Computed values

HSE predicts that ZrTe in P6̄m2 has a min. optical phonon freq. at Γ (imag. as negative) of 208.4 1/cm.
MACE-MPA-0 (machine-learned potential) predicts that LaNi₂B₂C in I4/mmm (with the lattice vectors of LaIr₂B₂C) has a min. optical phonon freq. at Γ (imag. as negative) of 87.13 1/cm.
GGA-PBEsol predicts that LaMoN₂ in P4/mmm has a min. optical phonon freq. at Γ (imag. as negative) of 157.3 1/cm.
GGA-PBEsol predicts that η-Ti3N2 in R-3m has a min. optical phonon freq. at Γ (imag. as negative) of 126.4 1/cm.
PET-MAD-S 1.6 (machine-learned potential) predicts that Ca₃Ag₂Al in Cmmm has a min. optical phonon freq. at Γ (imag. as negative) of 34.92 1/cm.
PET-OMat-S (machine-learned potential) predicts that Mg₄Mn₄Si₃Ge in I4mm (under uniaxial strain of +1% in the [110] direction) (remark: not the ground state) has a min. optical phonon freq. at Γ (imag. as negative) of 113.6 1/cm.
GGA-PBEsol gives K2NaLiSSe in Pmm2 (+1% biaxial strain in the (100) plane) a min. optical phonon freq. at Γ (imag. as negative) of 73.02 1/cm, a mean high-frequency relative permittivity of 3.829 and a static refractive index n(0) averaged over directions of 1.957.
GGA-PBEsol gives MnPd2PtO6 in Cmmm (+1.5% biaxial strain in the (001) plane, other dimensions held) (remark: doubtful) a min. optical phonon freq. at Γ (imag. as negative) of -106.5 1/cm.